Relaxed structures from a DFT study of gaseous SbCl2(NHtBu); name: (tert-butylamido)dichloroantimony

They can include metastable forms and fragments. An ion may have rearranged or come apart. Learned potentials proposed many of the starting structures.

The neutral form of SbCl2(NHtBu) (4 C, 2 Cl, 10 H, 1 N and 1 Sb atoms, singlet), relaxed in ωB97X-D3(BJ):
18
pbc="F F F"
Sb 0.63 2.4 1.045
Cl 2.189 2.732 -0.707
Cl -0.819 4.122 0.427
C 0.934 -0.733 1.036
C -0.162 -0.371 0.029
C 0.36 -0.564 -1.402
C -1.395 -1.253 0.265
N -0.555 1.033 0.246
H 1.861 -0.162 0.846
H 1.196 -1.798 0.954
H 0.601 -0.545 2.069
H -0.419 -0.296 -2.135
H 1.236 0.076 -1.587
H 0.644 -1.614 -1.58
H -2.208 -0.968 -0.421
H -1.16 -2.316 0.092
H -1.763 -1.134 1.296
H -1.171 1.392 -0.473

The cation of SbCl2(NHtBu) (4 C, 2 Cl, 10 H, 1 N and 1 Sb atoms, charge +1, doublet), relaxed in ωB97X-D3(BJ):
18
pbc="F F F"
Sb 0.575 2.522 1.254
Cl 2.153 2.687 -0.408
Cl -0.915 4.071 0.463
C 0.996 -0.719 0.99
C -0.114 -0.381 -0.003
C 0.336 -0.625 -1.469
C -1.411 -1.175 0.284
N -0.44 1.02 0.092
H 1.918 -0.156 0.77
H 1.248 -1.787 0.922
H 0.679 -0.526 2.028
H -0.457 -0.357 -2.183
H 1.243 -0.049 -1.7
H 0.554 -1.698 -1.578
H -2.209 -0.913 -0.427
H -1.188 -2.246 0.172
H -1.766 -0.997 1.31
H -1.204 1.329 -0.517

The anion of SbCl2(NHtBu) (4 C, 2 Cl, 10 H, 1 N and 1 Sb atoms, charge -1, doublet), relaxed in ωB97X-D3(BJ):
18
pbc="F F F"
Sb 0.506 2.835 -0.056
Cl 2.907 1.903 0.252
Cl -2.017 3.61 -0.227
C 0.932 -0.959 1.041
C -0.059 -0.287 0.077
C 0.503 -0.321 -1.354
C -1.39 -1.054 0.109
N -0.333 1.086 0.532
H 1.876 -0.397 1.065
H 1.141 -1.999 0.732
H 0.512 -0.971 2.06
H -0.2 0.166 -2.05
H 1.465 0.21 -1.402
H 0.665 -1.361 -1.688
H -2.114 -0.607 -0.593
H -1.242 -2.11 -0.172
H -1.826 -1.025 1.122
H -1.326 1.281 0.551

The neutral form of SbCl(NHtBu) (4 C, 1 Cl, 10 H, 1 N and 1 Sb atoms, doublet), relaxed in ωB97X-D3(BJ):
17
pbc="F F F"
Sb 2.868 0.654 -0.46
Cl 3.128 0.295 1.876
C -0.231 1.415 0.268
C -0.153 -0.045 -0.184
C -1.244 -0.324 -1.227
C -0.329 -0.979 1.023
N 1.153 -0.278 -0.829
H -0.055 2.096 -0.58
H 0.509 1.631 1.056
H -1.227 1.632 0.682
H -2.248 -0.187 -0.793
H -1.174 -1.361 -1.594
H -1.136 0.352 -2.089
H -1.312 -0.828 1.498
H 0.456 -0.797 1.771
H -0.265 -2.033 0.706
H 1.259 -1.242 -1.123

The cation of SbCl(NHtBu) (4 C, 1 Cl, 10 H, 1 N and 1 Sb atoms, charge +1, singlet), relaxed in ωB97X-D3(BJ):
17
pbc="F F F"
Sb -0.757 2.206 1.58
Cl -2.904 2.273 2.317
C 0.33 -1.527 0.505
C 0.122 -0.146 -0.127
C -0.355 -0.271 -1.58
C 1.394 0.695 -0.038
N -0.943 0.549 0.641
H -0.599 -2.117 0.479
H 1.096 -2.082 -0.058
H 0.662 -1.44 1.55
H 0.4 -0.805 -2.174
H -1.295 -0.84 -1.638
H -0.516 0.72 -2.031
H 1.254 1.697 -0.484
H 2.209 0.214 -0.596
H 1.743 0.8 1.005
H -1.843 0.075 0.649

The anion of SbCl(NHtBu) (4 C, 1 Cl, 10 H, 1 N and 1 Sb atoms, charge -1, singlet), relaxed in ωB97X-D3(BJ):
17
pbc="F F F"
Sb -1.424 2.48 0.916
Cl 0.801 3.591 1.26
C 0.164 -1.636 0.537
C -0.111 -0.224 -0.005
C -1.006 -0.325 -1.246
C 1.221 0.442 -0.391
N -0.829 0.526 1.034
H -0.781 -2.124 0.827
H 0.67 -2.264 -0.216
H 0.814 -1.588 1.429
H -0.493 -0.86 -2.064
H -1.939 -0.858 -0.999
H -1.272 0.686 -1.591
H 1.036 1.457 -0.775
H 1.756 -0.142 -1.161
H 1.871 0.547 0.493
H -0.477 0.293 1.953
